Calculated properties

| Formula | Space group | System | Method | Calculated energy band gap [eV] |
|---|---|---|---|---|
| carbon dioxide (CO2) | P42/mnm, tetragonal | initial space group P42/mnm | evGW0@r2SCAN | 11.00 |